{"compound": "a single Zn adatom at a B step (with a triangular microfacet) of Hf(0001)", "method": "transition-state theory on PBEsol", "remark": "the same calculation in r2SCAN+rVV10 missed its lab check on barriers", "hop-over (roll-over) step-descent rate per path at 25 °C [s⁻¹]": 59, "hop-over (roll-over) step-descent rate per path at 100 °C [s⁻¹]": 8300, "hop-over (roll-over) step-descent rate per path at 250 °C [s⁻¹]": 2.4e+06, "hop-over (roll-over) step-descent rate per path at 400 °C [s⁻¹]": 5.4e+07}